Simulation summary

Within LAK on r²SCAN geometries, an H atom (neighbours Ga at 1.76 Å (which has 5 O), In at 2.02 Å (5 O); nearest O at 2.46 and 2.56 Å) at an O vacancy holding one H (charge -1; as H on metal; the missing O was bonded to 2 In and 1 Ga; nearest metals Zn at 1.5 Å, In at 1.9 Å, Zn at 2.1 Å, Zn at 2.6 Å and Ga at 3.0 Å) in a-InGaZnO₄ (cooling rate 270 K/ps) (remark: such values missed their lab check, which had only other elements; a learned potential made the glass; metals trap two of the electrons, and in HSE06 such forms are almost never as stable as charge +1; includes a lasting rearrangement of the glass) is found to have a ²H quadrupole coupling constant C_Q of 0.062 MHz and an asymmetry parameter η of the electric field gradient tensor of 0.03.